DFT results

Formula  System  Functional  Remark  Binding energy of the defect to the domain wall, positive for attraction [eV]  Absolute energy difference between the two domains [eV]
C in place of N at the 180° domain wall on (21-30) in wurtzite AlN  an IDB* with a kink every 2½ cells, whose step moves those kinks, at +2% biaxial strain across the polar axis, charge -1, one defect per 82 Å² of wall  r2SCAN+rVV10  not checked against measurements; uncorrected for its images' field, which can attract the wall  0.014  0.000